DFT results

Calculations on CH3CH2CH2CH* dissociation to CH3CH2CH2C* + H* at the (100) surface of rhodium with harmonic transition-state theory on r2SCAN+rVV10//rev-vdW-DF2 (remark: the same calculation in rev-vdW-DF2 missed its lab check on barriers) yield a log10 of the forward rate constant in s⁻¹ at 200 °C of 13.0, a log10 of the forward rate constant in s⁻¹ at 300 °C of 13.1, a log10 of the forward rate constant in s⁻¹ at 400 °C of 13.1 and a log10 of the site-normalized backward rate constant in s⁻¹ at unit coverages, 300 °C of 4.7.